Computed values

When Si: silicon with 1 C and 1 P added, and 3 Si removed, in charge state +1, structure f4b2be is calculated with PBEsol, the energy referenced to the starting point is -0.19 eV.